When tetragonal ordered HfIn<sub>0.5</sub>Al<sub>0.5</sub> (P4/mmm) is calculated with GGA-PBEsol, the bulk modulus K is 112 GPa. When rhombohedral Li<sub>2</sub>TeI<sub>6</sub> (R-3) is calculated with rVV10 (remark: doubtful), the conduction-band effective mass is 0.89 m₀. When rhombohedral Ba<sub>2</sub>LaTaO<sub>6</sub> (R-3) is calculated with evGW@r2SCAN, the computed widest gap in the density of states around E<sub>F</sub> is 5.592 eV and the computed energy gap between occupied and unoccupied states is 5.592 eV. We ran GGA-PBEsol on the (100) surface of sellaite (MgF<sub>2</sub>) (13.9 Å film) and found that its E<sub>surf</sub> is 0.75 J m⁻².